First-principles data

- orthorhombic NbTa$_{2}$N$_{3}$ (Imm2), (010) slab, 4.5 Å thick film: PBEsol average nearest-neighbor distance 2.000 Å, slab thickness between the outermost nuclei 3.394 Å, separation of the closest pair of atoms 1.982 Å
- Ni2GeSi (P21), (001) surface, 9.4 Å film: PBE average nearest-neighbor distance 2.312 Å, slab thickness between the outermost nuclei 8.664 Å, separation of the closest pair of atoms 2.211 Å
- Ga2AsSb (P3m1), (11-20) surface, 6.3 Å film: PBE average nearest-neighbor distance 2.524 Å, slab thickness between the outermost nuclei 4.905 Å, separation of the closest pair of atoms 2.450 Å
- delta1-MoN, (11-20) slab, 5.7 Å thick film: PBEsol average nearest-neighbor distance 2.074 Å, slab thickness between the outermost nuclei 4.117 Å, separation of the closest pair of atoms 2.044 Å
- trigonal PdCoNi (P3m1), (11-20) slab, 3.9 Å thick film: PBE average nearest-neighbor distance 2.406 Å, slab thickness between the outermost nuclei 2.780 Å, separation of the closest pair of atoms 2.211 Å
- beta-Sn3N4 (P63/m), (0001) surface, 6.9 Å film: r2SCAN average nearest-neighbor distance 1.996 Å, slab thickness between the outermost nuclei 5.904 Å, separation of the closest pair of atoms 1.960 Å
- orthorhombic MoTiTe$_{4}$ (Pmn2$_{1}$), 2D slab, 2L: r2SCAN+D3(BJ) average nearest-neighbor distance 2.733 Å, height difference Δz between the highest and lowest atoms 10.80 Å, average spacing between neighboring layers 6.712 Å
- rhombohedral AlTa (R-3m), (11-20) slab, 7.3 Å thick film: PBE average nearest-neighbor distance 2.786 Å, slab thickness between the outermost nuclei 5.689 Å, separation of the closest pair of atoms 2.719 Å